Calculated properties

| compound | case | functional | remark | result |
|---|---|---|---|---|
| amorphous In-Ga oxide (In:Ga = 1:2) | O atom (bonded to 1 In and 2 Ga; 2.95 Å from the defect) at an O vacancy holding one H (charge +1; as H on metal; the missing O was bonded to 1 In and 3 Ga; nearest metals Ga at 1.9 Å, Ga at 1.9 Å, Ga at 2.4 Å, In at 2.7 Å and Ga at 3.2 Å) | HSE06 on r2SCAN geometries | such values missed their lab check; a learned potential made the glass | quadrupole coupling C_Q of ¹⁷O 5.76 MHz |
| a-Ga-Zn-O (cation ratio Ga:Zn = 1:1) | O atom (bonded to 1 Ga and 2 Zn at 1.85 to 1.92 Å), no defects, quench #6 | LAK on r2SCAN geometries | such values missed their lab check; a learned potential made the glass | quadrupole coupling C_Q of ¹⁷O 4.83 MHz |
| amorphous Ga-Zn oxide (Ga:Zn = 1:5) | O atom (bonded to 1 Ga and 3 Zn; 3.77 Å from the defect) at interstitial H (charge -1; as H on metal; nearest metals Zn at 1.5 Å, Zn at 2.0 Å, Zn at 2.7 Å, Zn at 2.8 Å and Zn at 3.0 Å) | LAK on r2SCAN geometries | such values missed their lab check; a learned potential made the glass; usually not the lowest form at this charge; the sign means little, as η is near 1 | quadrupole coupling C_Q of ¹⁷O 3.08 MHz |
| amorphous Ga2O3 | O atom (bonded to 3 Ga; 3.86 Å from the defect) at interstitial H (charge +1; as a hydroxyl; nearest metals Ga at 2.3 Å, Ga at 2.6 Å, Ga at 2.7 Å, Ga at 2.7 Å and Ga at 2.9 Å) | r2SCAN meta-GGA | such values missed their lab check; a learned potential made the glass | quadrupole coupling C_Q of ¹⁷O 4.93 MHz; field-gradient asymmetry η 0.45 |
| a-In–Ga–Zn–O with cation ratio In:Ga:Zn = 2:3:1 | O atom (bonded to 2 Ga and 1 Zn; 2.82 Å from the defect) at an O vacancy (charge 0; the missing O was bonded to 1 In and 2 Ga; nearest metals Ga at 1.6 Å, In at 1.7 Å, Ga at 2.8 Å, Ga at 3.2 Å and Ga at 3.6 Å) | r2SCAN meta-GGA | such values missed their lab check; a learned potential made the glass; includes a lasting rearrangement of the glass | quadrupole coupling C_Q of ¹⁷O 4.85 MHz; field-gradient asymmetry η 0.44 |
| a-Ga-Zn-O (cation ratio Ga:Zn = 2:1) | O atom (bonded to 2 Ga and 1 Zn at 1.79 to 2.01 Å), no defects, quench #7 | LAK on r2SCAN geometries | such values missed their lab check; a learned potential made the glass | quadrupole coupling C_Q of ¹⁷O -4.17 MHz |
| a-In–Ga–Zn–O with cation ratio In:Ga:Zn = 1:3:6 | O atom (bonded to 3 In and 1 Zn at 2.12 to 2.41 Å), no defects, quench #6 | r2SCAN with semicore states | such values missed their lab check; a learned potential made the glass; the sign means little, as η is near 1 | quadrupole coupling C_Q of ¹⁷O 4.04 MHz |
| a-In-Ga-O (cation ratio In:Ga = 2:1) | O atom (bonded to 4 In; 3.65 Å from the defect) at interstitial H (charge +1; as a hydroxyl; nearest metals In at 2.5 Å, In at 2.5 Å, In at 2.8 Å, In at 3.0 Å and In at 3.1 Å) | r2SCAN meta-GGA | such values missed their lab check; a learned potential made the glass | quadrupole coupling C_Q of ¹⁷O 1.90 MHz; field-gradient asymmetry η 0.86 |
| amorphous In-Ga-Zn oxide (In:Ga:Zn = 1:4:1) | O atom (bonded to 3 Ga and 1 Zn; 2.42 Å from the defect) at interstitial H (charge -1; as H on metal; nearest metals Ga at 1.6 Å, Ga at 1.6 Å, Ga at 2.5 Å, Ga at 3.1 Å and Ga at 3.3 Å) | LAK on r2SCAN geometries | such values missed their lab check; a learned potential made the glass; usually not the lowest form at this charge; includes a lasting rearrangement of the glass; the sign means little, as η is near 1 | quadrupole coupling C_Q of ¹⁷O 2.17 MHz |
| a-In-Ga-O (cation ratio In:Ga = 1:5) | O atom (bonded to 1 In and 2 Ga at 1.84 to 2.16 Å), no defects, quench #4 | LAK on r2SCAN geometries | such values missed their lab check; a learned potential made the glass | quadrupole coupling C_Q of ¹⁷O 5.57 MHz |
| amorphous In-Ga-Zn oxide (In:Ga:Zn = 1:1:2) | O atom (bonded to 1 In, 1 Ga and 2 Zn; 3.29 Å from the defect) at an O vacancy (charge +2; the missing O was bonded to 4 Zn; nearest metals Zn at 1.9 Å, Zn at 2.2 Å, Zn at 2.4 Å, Zn at 2.7 Å and Zn at 2.9 Å) | r2SCAN meta-GGA | such values missed their lab check; a learned potential made the glass | quadrupole coupling C_Q of ¹⁷O 2.52 MHz; field-gradient asymmetry η 0.84 |
| a-In-Zn-O (cation ratio In:Zn = 5:1) | O atom (bonded to 3 In; 3.88 Å from the defect) at two interstitial H from a split H2 (charge 0; as one H on metal and a hydroxyl; the metals nearest to either H are In at 1.8 Å, Zn at 2.3 Å, Zn at 2.4 Å, In at 2.8 Å and In at 2.8 Å) | LAK on r2SCAN geometries | such values missed their lab check; a learned potential made the glass | quadrupole coupling C_Q of ¹⁷O 5.21 MHz |
| amorphous In-Ga-Zn oxide (In:Ga:Zn = 3:2:1) | O atom (bonded to 3 In and 1 Ga; to 2 In and 1 Ga without the defect; 2.74 Å from the defect) at interstitial H (charge -1; as H on metal; nearest metals Ga at 1.6 Å, Ga at 2.9 Å, In at 3.0 Å, Zn at 3.5 Å and Ga at 3.5 Å) | HSE06 on r2SCAN geometries | such values missed their lab check; a learned potential made the glass; usually not the lowest form at this charge | quadrupole coupling C_Q of ¹⁷O 1.63 MHz |
| a-In-Zn-O (cation ratio In:Zn = 2:1) | O atom (bonded to 3 In and 1 Zn; 3.23 Å from the defect) at an O vacancy holding two H (charge +2; as one H on metal and a hydroxyl; the missing O was bonded to 4 In; nearest metals In at 2.1 Å, In at 2.3 Å, In at 2.3 Å, In at 2.7 Å and Zn at 3.7 Å) | HSE06 on r2SCAN geometries | such values missed their lab check; a learned potential made the glass | quadrupole coupling C_Q of ¹⁷O 3.10 MHz |
| amorphous In-Ga-Zn oxide (In:Ga:Zn = 5:1:3) | O atom (bonded to 3 In and 1 Zn; 2.89 Å from the defect) at an O vacancy (charge +2; the missing O was bonded to 2 In and 2 Zn; nearest metals In at 2.1 Å, Zn at 2.2 Å, In at 2.6 Å, Zn at 2.8 Å and In at 3.4 Å) | r2SCAN meta-GGA | such values missed their lab check; a learned potential made the glass | quadrupole coupling C_Q of ¹⁷O -2.77 MHz; field-gradient asymmetry η 0.46 |
| amorphous InGaZnO4 of low density (5.24 g/cm³) | O atom (neighbours Ga at 1.94 Å (which has 3 O), Zn at 1.95 Å (4 O), In at 2.04 Å (5 O); 2.61 Å from the defect) at an O vacancy with one H 2.1 Å away (charge -1; as H on metal; the missing O was bonded to 2 Ga and 1 Zn; the metals nearest to the vacant site are Ga at 1.4 Å, Ga at 1.4 Å, Zn at 1.9 Å, Ga at 3.8 Å and In at 3.8 Å) | HSE06 on r2SCAN geometries | such values missed their lab check; a learned potential made the glass; metals trap two of the electrons, and in HSE06 such forms are almost never as stable as charge +1 | quadrupole coupling C_Q of ¹⁷O 5.59 MHz; field-gradient asymmetry η 0.56 |
| a-In–Ga–Zn–O with cation ratio In:Ga:Zn = 4:1:1 | O atom (bonded to 3 In and 1 Zn; 3.31 Å from the defect) at an O vacancy (charge +2; the missing O was bonded to 2 In and 1 Ga; nearest metals In at 2.5 Å, Ga at 2.6 Å, In at 2.6 Å, In at 3.2 Å and In at 3.5 Å) | r2SCAN meta-GGA | such values missed their lab check; a learned potential made the glass; the sign means little, as η is near 1 | quadrupole coupling C_Q of ¹⁷O 3.30 MHz; field-gradient asymmetry η 0.90 |
| a-In-Zn-O (cation ratio In:Zn = 1:3) | O atom (bonded to 2 In and 1 Zn; 2.75 Å from the defect) at interstitial H (charge -1; as H on metal; nearest metals Zn at 1.6 Å, In at 1.9 Å, Zn at 2.7 Å, Zn at 3.0 Å and Zn at 3.1 Å) | HSE06 on r2SCAN geometries | such values missed their lab check; a learned potential made the glass; usually not the lowest form at this charge | quadrupole coupling C_Q of ¹⁷O 5.02 MHz |
| a-In-Zn-O (cation ratio In:Zn = 1:1) | O atom (bonded to 3 In and 1 Zn; to 4 In and 1 Zn without the defect; 2.73 Å from the defect) at an O vacancy (charge +2; the missing O was bonded to 4 In; nearest metals In at 2.2 Å, In at 2.3 Å, In at 2.4 Å, In at 2.8 Å and Zn at 3.2 Å) | HSE06 on r2SCAN geometries | such values missed their lab check; a learned potential made the glass | quadrupole coupling C_Q of ¹⁷O -3.11 MHz |
| a-Ga-Zn-O (cation ratio Ga:Zn = 5:1) | O atom (bonded to 3 Ga; 3.08 Å from the defect) at an O vacancy with one H 3.9 Å away (charge -1; as H on metal; the missing O was bonded to 2 Ga and 2 Zn; the metals nearest to the vacant site are Ga at 1.4 Å, Ga at 1.7 Å, Ga at 2.1 Å, Ga at 3.0 Å and Ga at 3.6 Å) | r2SCAN meta-GGA | such values missed their lab check; a learned potential made the glass; metals trap two of the electrons | quadrupole coupling C_Q of ¹⁷O 5.29 MHz; field-gradient asymmetry η 0.43 |
| a-Ga-Zn-O (cation ratio Ga:Zn = 1:2) | O atom (bonded to 1 Ga and 2 Zn; to 2 Ga and 1 Zn without the defect; 2.31 Å from the defect) at interstitial H (charge -1; as a hydroxyl; nearest metals Ga at 2.4 Å, Zn at 2.4 Å, Zn at 2.5 Å, Zn at 2.6 Å and Zn at 2.7 Å) | LAK on r2SCAN geometries | such values missed their lab check; a learned potential made the glass; metals trap two of the electrons, and in HSE06 such forms are almost never as stable as charge +1 | quadrupole coupling C_Q of ¹⁷O 4.65 MHz |
| a-In–Ga–Zn–O with cation ratio In:Ga:Zn = 2:1:1 | O atom (bonded to 1 In, 2 Ga and 1 Zn; 3.15 Å from the defect) at interstitial H (charge -1; as H on metal; nearest metals In at 1.8 Å, In at 2.1 Å, In at 2.8 Å, Ga at 3.1 Å and In at 3.2 Å) | HSE06 on r2SCAN geometries | such values missed their lab check; a learned potential made the glass; usually not the lowest form at this charge | quadrupole coupling C_Q of ¹⁷O 3.01 MHz |
| a-In–Ga–Zn–O with cation ratio In:Ga:Zn = 3:1:1 | O atom (bonded to 2 In and 2 Ga at 1.95 to 2.47 Å), no defects, quench #6 | LAK on r2SCAN geometries | such values missed their lab check; a learned potential made the glass | quadrupole coupling C_Q of ¹⁷O 1.24 MHz |
| a-In–Ga–Zn–O with cation ratio In:Ga:Zn = 2:1:3 | O atom (of a hydroxyl; neighbours Zn at 1.94 Å (which has 4 O), Zn at 2.08 Å (4 O), Zn at 2.26 Å (5 O); H at 0.996 Å; 1.0 Å from the defect) at interstitial H (charge -1; as a hydroxyl; nearest metals Zn at 2.3 Å, Zn at 2.3 Å, Zn at 2.5 Å, Zn at 2.6 Å and Zn at 2.8 Å) | HSE06 on r2SCAN geometries | such values missed their lab check; a learned potential made the glass; metals trap two of the electrons, and in HSE06 such forms are almost never as stable as charge +1; includes a lasting rearrangement of the glass; the sign means little, as η is near 1 | quadrupole coupling C_Q of ¹⁷O 4.00 MHz; field-gradient asymmetry η 0.97 |
| a-In–Ga–Zn–O with cation ratio In:Ga:Zn = 1:2:1 | O atom (bonded to 3 In and 1 Ga; 3.65 Å from the defect) at interstitial H (charge -1; as a hydroxyl; nearest metals In at 2.7 Å, In at 2.9 Å, Ga at 3.1 Å, Ga at 3.2 Å and In at 3.2 Å) | LAK on r2SCAN geometries | such values missed their lab check; a learned potential made the glass; metals trap two of the electrons, and in HSE06 such forms are almost never as stable as charge +1; includes a lasting rearrangement of the glass | quadrupole coupling C_Q of ¹⁷O -4.17 MHz |
| amorphous In-Ga-Zn oxide (In:Ga:Zn = 10:1:1) | O atom (bonded to 4 In at 2.12 to 2.49 Å), defect-free, quenched sample 6 | r2SCAN with semicore states | such values missed their lab check; a learned potential made the glass | quadrupole coupling C_Q of ¹⁷O -3.28 MHz |
| amorphous In$_{2}$O$_{3}$ | O atom (bonded to 3 In at 2.11 Å), no defects, quench #6 | LAK on r2SCAN geometries | such values missed their lab check; a learned potential made the glass | quadrupole coupling C_Q of ¹⁷O 5.52 MHz |
| amorphous In-Ga-Zn oxide (In:Ga:Zn = 5:1:6) | O atom (bonded to 1 In and 2 Zn; 2.85 Å from the defect) at an O vacancy holding one H (charge +1; as H on metal; the missing O was bonded to 3 In and 1 Ga; nearest metals Ga at 1.7 Å, In at 2.4 Å, In at 2.4 Å, In at 2.8 Å and Zn at 3.5 Å) | HSE06 on r2SCAN geometries | such values missed their lab check; a learned potential made the glass | quadrupole coupling C_Q of ¹⁷O 4.59 MHz |
| amorphous In-Ga-Zn oxide (In:Ga:Zn = 2:1:2) | O atom (bonded to 2 Ga and 2 Zn; 3.41 Å from the defect) at an O vacancy holding one H (charge +1; as H on metal; the missing O was bonded to 1 In and 3 Zn; nearest metals Zn at 1.9 Å, Zn at 2.3 Å, Zn at 2.5 Å, In at 2.8 Å and Zn at 3.8 Å) | HSE06 on r2SCAN geometries | such values missed their lab check; a learned potential made the glass | quadrupole coupling C_Q of ¹⁷O 3.86 MHz |
| a-In–Ga–Zn–O with cation ratio In:Ga:Zn = 1:1:4 | O atom (bonded to 2 In and 2 Zn; 3.32 Å from the defect) at an O vacancy holding two H (charge 0; as two H on metals; the missing O was bonded to 2 In and 2 Zn; nearest metals In at 2.0 Å, Zn at 2.1 Å, Zn at 2.2 Å, In at 2.9 Å and Ga at 3.1 Å) | r2SCAN meta-GGA | such values missed their lab check; a learned potential made the glass | quadrupole coupling C_Q of ¹⁷O 2.88 MHz; field-gradient asymmetry η 0.38 |
| a-In-Ga-O (cation ratio In:Ga = 1:1) | O atom (bonded to 2 In and 2 Ga; to 2 In and 1 Ga without the defect; 3.86 Å from the defect) at an O vacancy holding two H (charge +2; as one H on metal and a hydroxyl; the missing O was bonded to 3 Ga; nearest metals Ga at 1.9 Å, Ga at 2.0 Å, Ga at 2.4 Å, In at 3.3 Å and Ga at 3.3 Å) | HSE06 on r2SCAN geometries | such values missed their lab check; a learned potential made the glass | quadrupole coupling C_Q of ¹⁷O 3.46 MHz |